First-principles data

crystal & symmetry & system & method & remark & vacuum work function [eV] \\
\hline
Ir2Co2NiAl5 & - & (110) thin film, thickness ≈ 8 Å, indexed as {101} in the underlying tetragonal cell, Si substituted for the outermost Al & PBEsol & - & 4.67 \\
V2Te3 & - & bismuth dopant on a tellurium site (Bi_{Te}) (site 1 of 3) in a sheet, 8.33% Bi substitution & PBEsol & doubtful & 4.52 \\
Sr2NiGe2(0 1 0) & #12 & slab thickness = 4.3 Å & HSE06 & - & 2.56 \\
Zr2NbRh(1 1 0) & #123 & slab thickness = 7.0 Å & r2SCAN+SOC & - & 4.18 \\